[r²SCAN+rVV10] S-adsorbed Nb(110) (θ = 6.5 S/nm², initially adsorbate-free surface), in-plane supercell area: 0.92 nm2 (remark: from a provisional projection): mean S-Nb ICOHP for added S bonded to 3 Nb = -3.42 eV, mean ICOBI per S–Nb bond, added S with 3 Nb neighbors = 0.60